crystal & space group & method & remark & average Mn-site bond length (12 nearest neighbors) [Å] \\
\hline
FeMnPtNi & P2/m & PBEsol & not the ground state & 2.584 \\
MnPtNi2 & C2/m & PBE & - & 2.628 \\